First-principles data

[DFT-PBEsol] LiTaO3 (space group Cmcm): lattice parameter a = 6.589 angstrom, length of lattice vector b = 7.528 angstrom, c-axis lattice parameter = 5.635 angstrom, calculated density = 5.606 g cm⁻³, average nearest-neighbour interatomic distance = 1.903 angstrom, minimum atomic pair distance r_min = 1.795 angstrom [observed: LiTaO3 (R3c): density 7.456 g/cm³ (single crystal, congruent composition)]
[rev-vdW-DF2] Mo2SSe2Te (space group P3m1), Br_Se defect (site 2 of 2), 12.5% Br: lattice parameter a = 3.334 angstrom, c-axis lattice parameter = 13.12 angstrom, ⟨d⟩ from the doped site to its 3 NNs = 2.671 angstrom, volume change per atom = 0.614 %
[DFT-PBEsol] Co4Pt3Pd (space group Pmmm), Al_Pt defect (site 3 of 3), 16.7% Al: lattice parameter a = 2.627 angstrom, length of lattice vector b = 5.264 angstrom, c-axis lattice parameter = 7.352 angstrom, ⟨d⟩ from the doped site to its 12 NNs = 2.615 angstrom, volume change per atom = -1.047 %
[DFT-PBEsol] In2Ga4P5As (space group Pm): lattice parameter a = 6.895 angstrom, length of lattice vector b = 3.964 angstrom, c-axis lattice parameter = 9.740 angstrom, cell angle beta (conventional cell) = 90.17 deg